DFT results

| compound | case | theory | lowest Hirshfeld partial charge on any Cl atom [e] | most positive chlorine Hirshfeld atomic charge [e] | lowest Hirshfeld spin population on a single Cl atom | highest chlorine atomic spin population (Hirshfeld) |
|---|---|---|---|---|---|---|
| gaseous CH3CCl3⁻ | doublet, in loosely held pieces, anion of: 1,1,1-trichloroethane | ωB97X-D3(BJ) | -0.85 | -0.03 | 0.00 | 0.14 |